Simulation summary

Within PBEsol, the (110) surface of RuCuAl2 [P4/mmm] (8.6 Å film) (remark: doubtful) is found to have a density of states within about 0.2 eV of the Fermi level of 0.415 states/eV per atom.
Within HSE06@PBE, a thin film exposing the (010) face of Si2N2O (about 8 Å thick, with As for the outermost N) is found to have a calculated smallest direct gap of 1.700 eV.
monoclinic Be24HfMn [C2/m] was studied in SCAN, where its density of states within about 0.4 eV of the Fermi level equals 0.174 states/eV per atom, its spin polarisation near the Fermi level equals -2.78 % and its largest spin moment on one atom equals 3.195 μB.
Within SevenNet-0 (machine-learned potential), the (010) surface plane of monoclinic ZrTiO4 [P21/m] (5.8 Å film) is found to have a surface energy of 0.34 J/m2.
Within PBE, the (010) surface of Fe2GaN3 [Imm2] (9.4 Å film) (remark: doubtful) is found to have a surface energy of 1.42 J/m2.
hexagonal WVS2Se2 [P-6m2] was studied in PBE+D3(BJ), where its density of states within about 0.4 eV of the Fermi level equals 0.289 states/eV per atom, its spin polarisation near the Fermi level equals -8.74 % and its largest spin moment on one atom equals 0.729 μB.
The (10-10) surface plane of hexagonal ZrN [P63/mmc] (8.2 Å film) was studied in PBE, where its work function equals 2.64 eV. In the lab, ZrN (Fm-3m) shows a work function of 3.9 eV.
tetragonal CaN2 [I4/mmm] was studied in PBE, where its density of states within about 0.4 eV of the Fermi level equals 0.449 states/eV per atom.
The (100) surface plane of tetragonal Co2HfSi2 [I4/mmm] (3.7 Å film) was studied in WC, where its work function equals 4.54 eV.
Within PBE, trigonal Sn2CGe [P3m1] is found to have a density of states within about 0.2 eV of the Fermi level of 0.225 states/eV per atom and a mean Fermi velocity of 3.838 10⁵ m/s.
Within PBEsol, the P_{Ge} defect (site 2 of 5) in tetragonal Ge9Si [I-4m2] (1 in 27) is found to have a calculated gap between filled and empty levels of 0.000 eV.
The (010) surface plane of orthorhombic HfTiSi2 [Pmc21] (10.3 Å film) was studied in PBE, where its surface energy equals 2.35 J/m2.